| Crystal | Symmetry | Case | Method | Remark | Result | experiment |
|---|---|---|---|---|---|---|
| orthorhombic Cd2HgZnSe4 | Amm2 | neutral Hg vacancy, 32-atom supercell | HISS | doubtful | net spin magnetisation per cell 2 μB | - |
| orthorhombic MgGeN2 | - | Ir atom occupying a Ge lattice site, site fraction 1/8 | r2SCAN | - | net spin magnetisation per cell 0.999 μB; largest local spin magnetic moment μ_spin 0.451 μB | - |
| monoclinic LaNiO3(010) surface | C2/c | thickness t = 8.2 Å | r2SCAN | doubtful | surface energy 1.3 J/m^2 | - |
| tetragonal Ta4Nb(001) surface | I4/m | thickness t = 9.8 Å | HISS | - | electronic density of states near the Fermi level (within about 0.2 eV) 0.651 states/eV per atom | - |
| rhombohedral La3Pt4 | R-3 | Pd atom occupying a Pt lattice site (site 2 of 3), site fraction 1/16 | HSE06 | - | electronic density of states near the Fermi level (within about 0.4 eV) 0.427 states/eV per atom | - |
| tetragonal Co2HfSi2 | I4/mmm | Sb atom occupying a Si lattice site, site fraction 1/10 | PBEsol | - | energy of substitution 2.4 eV | - |
| Mg2GaAl2 | P2/m | - | PBEsol | - | average volume per atom 19 A^3/atom | - |
| RbScTe2 | R-3m | - | HSE06 | - | lattice parameter a 4.323 Å; c lattice constant 25.34 Å; ρ_calc 4.684 g/cm3; mean nearest-neighbor separation 3.128 Å; shortest interatomic distance 2.963 Å | - |
| hexagonal SrPd6Si4 | P-6m2 | - | r2SCAN | - | electronic density of states near the Fermi level (within about 0.4 eV) 0.360 states/eV per atom | - |
| tetragonal Na2CdSnS4(100) surface | I-4 | thickness t = 9.7 Å | r2SCAN | - | surface energy 0.4 J/m^2 | - |
| monoclinic In2Al3P2As3 | C2 | neutral native P interstitial, 30-atom supercell | HSE06 | - | displacement d_max of the most displaced host atom 1.173 Å | - |
| hexagonal TiCu2 | P63/mmc | Zn atom occupying a Cu lattice site (site 1 of 2), site fraction 1/24 | SevenNet-0 (machine-learned potential) | - | energy of substitution -0.2 eV | - |
| orthorhombic BaCu3O4 | Cmmm | vanadium atom occupying a Cu lattice site (site 1 of 2), site fraction 1/12 | PBEsol | - | energy of substitution -2.3 eV | - |
| orthorhombic SiGe | Pmma | Ga atom occupying a Si lattice site (site 3 of 3), site fraction 1/24 | HSE06 | - | calculated largest spacing between adjacent energy levels near the Fermi level 0.794 eV; calculated E_LUMO − E_HOMO 0.000 eV | Si0.5Ge0.5 (alloy, amorphous): optical gap 1.45 eV (film, hydrogenated a-Si,Ge:H, about 50 at.% Ge, glow discharge, Tauc plot) |
| MgCu5 | C2/m | (100) surface, 15.5 Å film | HSE06 | doubtful: it includes the strain energy of another functional's geometry | surface energy 1.5 J/m^2 | - |
| monoclinic Sc3SiSe | P21/m | - | PET-MAD-S 1.6 (machine-learned potential) | without LO-TO splitting | highest optical phonon frequency at Γ 308 cm^-1 | - |
| rhombohedral BaNiCu2(11-20) surface | R3m | thickness t = 4.2 Å | PBEsol | - | electronic density of states near the Fermi level (within about 0.2 eV) 0.579 states/eV per atom | - |
| tetragonal MnAuZn2(100) surface | I-4m2 | thickness t = 4.0 Å | PBEsol | - | net magnetic moment μ 1.0 Bohr magnetons per atom | - |
| trigonal RhCu2 | P-3m1 | Fe atom occupying a Rh lattice site, site fraction 1/9 | r2SCAN | - | electronic density of states near the Fermi level (within about 0.4 eV) 0.663 states/eV per atom; largest local spin magnetic moment μ_spin 3.191 μB | - |
| monoclinic Mn5Fe2(001) surface | C2/c | thickness t = 9.4 Å | PBEsol | doubtful | electronic density of states near the Fermi level (within about 0.2 eV) 1.267 states/eV per atom; degree of spin polarisation around E_F -2.29 %; largest local spin magnetic moment μ_spin 2.865 μB | - |
| InAl3P2Sb2 | Cmm2 | Si substituting for Sb, 1 in 8 | HSE06 | doubtful: it includes the strain energy of another functional's geometry | energy of substitution 1.4 eV | - |
| MgBeZnTe3 | P3m1 | (11-20) surface, 6.4 Å film | HSE06 | - | mean nearest-neighbor separation 2.528 Å; separation of the film's two opposite outermost atomic planes 4.889 Å; shortest interatomic distance 2.370 Å | - |
| monoclinic Mg2Zn5O7 | C2/m | Cd atom occupying a Zn lattice site (site 1 of 3), site fraction 1/15 | HSE06 | - | calculated largest spacing between adjacent energy levels near the Fermi level 3.086 eV; calculated E_LUMO − E_HOMO 3.086 eV | - |
| trigonal Sn3Pt2S8Se2 | P3m1 | neutral S vacancy (site 3 of 8), 60-atom supercell | r²SCAN+D3(BJ) | - | mean outward relaxation of the nearest neighbours around the defect -0.014 Å; displacement d_max of the most displaced host atom 0.770 Å | - |
| Ta2NbAl2 | - | (100) film, about 14 Å thick (on the ordered crystal's own axes) | WC | - | electronic density of states near the Fermi level (within about 0.2 eV) 0.632 states/eV per atom | - |
| orthorhombic NbW2ReSe8 | Imm2 | neutral Se vacancy (site 4 of 4), 24-atom supercell | r²SCAN+D3(BJ) | - | mean outward relaxation of the nearest neighbours around the defect -0.046 Å; displacement d_max of the most displaced host atom 0.073 Å | - |
| tetragonal AgIn4(110) surface | I4/mmm | thickness t = 9.3 Å | HSE06 | doubtful: it includes the strain energy of another functional's geometry | surface energy 0.4 J/m^2 | - |
| rhombohedral CaZrP2(11-20) surface | R3m | thickness t = 3.8 Å | r²SCAN+SOC | doubtful: it includes the strain energy of another functional's geometry | surface energy 0.9 J/m^2 | - |
| TaVMo | P4/nmm | (100) surface, 7.8 Å film | HSE06 | - | electronic density of states near the Fermi level (within about 0.2 eV) 0.598 states/eV per atom | - |
| orthorhombic Ta3Co4Ge2Si2 | Immm | - | r²SCAN+rVV10 | - | electronic density of states near the Fermi level (within about 0.4 eV) 0.471 states/eV per atom | - |
| orthorhombic MgVO3(010) surface | Cmcm | thickness t = 20.3 Å | r²SCAN+rVV10 | - | largest local spin magnetic moment μ_spin 0.800 μB | - |
| tetragonal MgPt2In | P4/mmm | Hg atom occupying an In lattice site, site fraction 1/8 | PBEsol | - | electronic density of states near the Fermi level (within about 0.4 eV) 0.261 states/eV per atom | - |